Calculated properties

AM05 predicts that SnSi5N8 (F-43m) has a m_h* (harmonic average over directions) of 0.870 mₑ and an E_mix (ref. Si3N4 and Sn3N4, both Fd-3m) of 80.42 meV atom⁻¹. HISS gives a sheet of Mg2MnCl6 (C2/m) (2 layers) a m_h* (harmonic average over directions) of 1.095 mₑ and a maximum local spin moment of 4.639 μ_B. DFT-r2SCAN predicts that Rb6Tl3AsP2 (C2) has a m_h* (harmonic average over directions) of 0.788 mₑ, a polycrystalline shear modulus in the Voigt-Reuss-Hill approximation of 7.10 GPa, an E_VRH of 18.61 GPa, an E_mix (ref. Rb2TlAs and Rb2TlP, both Amm2) of 0.181 meV atom⁻¹, a ν_H of 0.311 and a polycrystalline longitudinal sound velocity of 2.396 km s⁻¹. HSE12s predicts that BaSr2TeS2 (Cc) has a m_h* (harmonic average over directions) of 0.538 mₑ, a polycrystalline shear modulus in the Voigt-Reuss-Hill approximation of 25.58 GPa, an E_VRH of 63.67 GPa, a maximum phonon frequency at Γ (simulation cell) of 234.8 cm⁻¹, an E_mix (ref. BaSr2S3 and BaSr2Te3, both C2/c) of 49.47 meV atom⁻¹ and a ν_H of 0.245. MGGAC gives CdZn3S2Te2 (P3m1) a m_h* (harmonic average over directions) of 0.381 mₑ. DFT (LDA) gives ScInSi2O7 (C2) a m_h* (harmonic average over directions) of 2.357 mₑ. DFT-r2SCAN gives LiSrP (Pnma) a m_h* (harmonic average over directions) of 0.418 mₑ, a polycrystalline shear modulus in the Voigt-Reuss-Hill approximation of 30.08 GPa, an E_VRH of 73.87 GPa, a maximum phonon frequency at Γ (simulation cell) of 377.9 cm⁻¹, a ν_H of 0.228 and a polycrystalline longitudinal sound velocity of 5.172 km s⁻¹. DFT-PBEsol predicts that Na2ScSbSeS3 (Pm) has a m_h* (harmonic average over directions) of 0.364 mₑ, a polycrystalline shear modulus in the Voigt-Reuss-Hill approximation of 30.05 GPa, an E_VRH of 74.63 GPa, a maximum phonon frequency at Γ (simulation cell) of 288.1 cm⁻¹, an E_mix (ref. Na2ScSbSe4 and Na2ScSbS4, both P2/m) of 6.404 meV atom⁻¹ and a ν_H of 0.242.